Within rMS-RPBEl, InY3 (space group P4/mmm) is found to have a ΔHf of -0.29 eV/atom.
SnPd2Ag (space group P4mm) was studied in DFT-r2SCAN, where its ΔHf equals -0.19 eV/atom.
Within SOGGA, WCu2Ni (space group P4/mmm) is found to have a ΔHf of 0.45 eV/atom.
IrKS2 (space group P-3m1) was studied in SevenNet-l3i5 (machine-learned potential), where its ΔHf equals -0.65 eV/atom.
Within DFT-r2SCAN, Cu3As2O8 (space group P-1) (remark: not the ground state) is found to have a ΔHf of -1.07 eV/atom. In experiments on Cu3As2O8 (P21/c), the formation enthalpy is -1522.6 kJ/mol, or -1.2139 eV/atom (298 K).
Within PET-OMAD-S (machine-learned potential), HgPb3Te4 (space group C2/m) is found to have a ΔHf of -0.28 eV/atom.
Within DFT-r2SCAN, La2YFe3Si6 (space group C2/m) is found to have a ΔHf of -0.51 eV/atom.
CaLaIrCu (space group P3m1) was studied in optPBE-vdW, where its ΔHf equals -0.48 eV/atom.